Within r²SCAN+U, the Bi 4f7/2 XPS peak of rhombohedral bismuth ferrite is found to have a BE relative to the VBM of 157.11 eV.
Within HSE06 hybrid DFT, the Sn 3d5/2 core level of Ba2Sn3O8 (C2/m) is found to have a BE relative to the VBM of 480.99 eV.